Simulation summary

DFT-HSE06 run on interstitial-type F defect near the boundary of non-crystalline Al2O3 on non-crystalline InGaZn4O7, 0.1 Å from interface 1 in a-Al2O3, coordinated by 1 Al and 1 Zn in the +1 charge state and by 2 Al in the -1 charge state (remark: one site in one model; a metastable level; the glass itself may hold the carrier; includes a wider rearrangement of the stack; the defect moves or rebonds away from this site; not converged with the cell's size; this method missed its lab check) finished: vertical CTL (0 → -1) referenced to the VBM of a-InGaZn4O7 = 2.13 eV, E(q = -1, geometry of q = 0) − E(q = -1, relaxed geometry) = 1.52 eV, mass-weighted atomic displacement on charge capture or emission, ΔQ (0/-1) = 3.6 amu^½ Å
DFT-HSE06 run on interstitial-type O defect near the boundary of non-crystalline HfO2 on non-crystalline InGaZn4O7, 0.1 Å from interface 2 on the amorphous InGaZn4O7 side, 2 O neighbours at q = +2, 1 Ga, 1 Hf and 1 Zn neighbours at q = -2 (remark: one site in one model; a metastable level; not converged with the cell's size; this method missed its lab check; includes rebonding) finished: vertical CTL (-1 → -2) referenced to the VBM of a-InGaZn4O7 = 3.29 eV, E(q = -2, geometry of q = -1) − E(q = -2, relaxed geometry) = 2.09 eV, mass-weighted atomic displacement on charge capture or emission, ΔQ (-1/-2) = 10.1 amu^½ Å